Simulation summary

TiV2C3 (Immm), (010) surface
functional: r²SCAN
surface energy: 1.5 J/m2

La3CuSiSe7 (P63), (10-11) surface
functional: r²SCAN
surface energy: 0.6 J/m2